Calculated properties

compound	system	method	remark	shortest bond from adsorbate H to surface Si [Å]
H_ad on the Si-terminated NiSi2(111) slab already bearing 5.2 CH2CHCH2 adsorbates per nm²	1.15 nm² cell	rev-vdW-DF2	the surface itself rearranges; the layer has a lower arrangement that the search missed; the search may have missed a lower arrangement of the layer	1.52